First-principles data

Task: estimate the rev-vdW-DF2 result for dissociation of adsorbed Al(C2H5)Br into Al(C2H5)* and Br* on Al-terminated Al3Ta(110) (remark: the saddle has no imaginary mode on a rigid slab).
Answer: aluminum-bromine distance in the activated complex (bond being broken) 4.83 Å and change in forward activation energy on including zero-point energy -0.01 eV

Task: estimate the r2SCAN+rVV10 result for polar orthorhombic (Pca21) Hf0.5Zr0.5O2 with Ce on 25% of the cation sites (stress-free, one quasi-random Hf12Zr12Ce8O64 cell).
Answer: one third of the trace of the static dielectric tensor at fixed strain 29.5, ε_11^S (static, a = long axis) 24.1, clamped static relative permittivity along b 29.0 and low-frequency dielectric constant along [001], the polar axis, at constant strain 35.4

Task: estimate the DFT (r2SCAN) result for an O atom (bonded to 3 In and 1 Zn; 2.78 Å from the defect) at interstitial H (charge -1; as a hydroxyl; nearest metals In at 2.3 Å, In at 2.4 Å, In at 2.4 Å, In at 2.8 Å and In at 2.9 Å) in amorphous In-Ga-Zn oxide (In:Ga:Zn = 3:1:2) (remark: not checked against measurements; a learned potential made the glass; it may ionize in a larger cell; metals trap two of the electrons, and in HSE06 such forms are almost never as stable as charge +1; without the cell's charged background, about 0.2 eV higher per unit of positive charge; with the core hole its sign may differ).
Answer: ΔE_B(O 1s, initial state) with respect to the pristine-film O average -0.48 eV and change in the atom's initial-state O 1s binding energy on introducing the defect 0.05 eV

Q: What does transition-state theory on r2SCAN+rVV10 give for the reaction O-H* + ZrCl4 → O-ZrCl3* + HCl at a full inhibitor layer of (dimethylamino)trimethylsilane (bound by SiMe3(NMe2) + H* → SiC3H9* + C2H7N; 2.8 per nm²), less one molecule per cell, on OH-terminated amorphous SiO2 (4.1 OH nm⁻²) (1.45 nm² cell, gas at 10 Pa) (remark: not checked against measurements; one patch of a glass that a learned potential made; the slab has a lower form; with estimated vibrations)?
A: The lg(r_net / s⁻¹) per site, competing pathways excluded, T = 150 °C is 2.8, the lg(r_net / s⁻¹) per site, competing pathways excluded, T = 250 °C is 2.3 and the lg(r_net / s⁻¹) per site, competing pathways excluded, T = 350 °C is 1.9.